{"formula": "SrCa(SO4)2", "sg": "P-1, No. 2", "case": "(1-11) surface plane", "xc": "r2SCAN", "surface formation energy [J m⁻²]": 0.35}
{"formula": "SrLaMgTaO6", "sg": "Pc, No. 7", "case": "(011) surface plane", "xc": "r2SCAN", "surface formation energy [J m⁻²]": 1.49}
{"formula": "BaSnAs2", "sg": "I-42d, No. 122", "case": "(110) surface plane", "xc": "r2SCAN+rVV10", "surface formation energy [J m⁻²]": 0.61}
{"formula": "SrLa7GaAl7O24", "sg": "R3, No. 146", "case": "(01-12) surface plane", "xc": "r2SCAN", "surface formation energy [J m⁻²]": 1.53}
{"formula": "Sc5SbTe5", "sg": "C2/m, No. 12", "case": "(101) surface plane", "xc": "r2SCAN+rVV10", "surface formation energy [J m⁻²]": 0.57}
{"formula": "WO2", "sg": "Pna2_1, No. 33", "case": "(100) surface plane", "xc": "r2SCAN+U", "surface formation energy [J m⁻²]": 1.93}
{"formula": "RuSn2H6", "sg": "Fm-3m, No. 225", "case": "(210) surface plane", "xc": "r2SCAN+rVV10", "remark": "perhaps lowered by a distortion", "surface formation energy [J m⁻²]": 0.20}
{"formula": "NdGaCl4", "sg": "I41/amd", "case": "(211) surface", "xc": "r2SCAN+rVV10", "surface formation energy [J m⁻²]": 0.25}
{"formula": "LiSrCaMg2AlN4", "sg": "P2_1/m, No. 11", "case": "(101) surface plane", "xc": "r2SCAN", "surface formation energy [J m⁻²]": 0.94}
{"formula": "Fe3CoAlSi3", "sg": "R3, No. 146", "case": "(0001) surface plane", "xc": "r2SCAN", "surface formation energy [J m⁻²]": 2.36}
{"formula": "Cs3WAsSe3", "sg": "Pnma, No. 62", "case": "(110) surface plane", "xc": "r2SCAN", "remark": "perhaps lowered by a distortion", "surface formation energy [J m⁻²]": 0.18}
{"formula": "B23C18N23", "sg": "Cm, No. 8", "case": "(10-1) surface plane", "xc": "r2SCAN", "surface formation energy [J m⁻²]": 0.60}
{"formula": "MoO3", "sg": "Pnma", "case": "(100) surface", "xc": "r2SCAN+U", "surface formation energy [J m⁻²]": 0.30}
{"formula": "LuScSb2", "sg": "P-3m1, No. 164", "case": "(10-11) surface plane", "xc": "r2SCAN+rVV10", "surface formation energy [J m⁻²]": 1.20}
{"formula": "K4PtO5", "sg": "C2, No. 5", "case": "(10-1) surface plane", "xc": "r2SCAN", "surface formation energy [J m⁻²]": 0.37}
{"formula": "Fe2MnSn", "sg": "P4/mmm, No. 123", "case": "(111) surface plane", "xc": "r2SCAN", "surface formation energy [J m⁻²]": 1.24}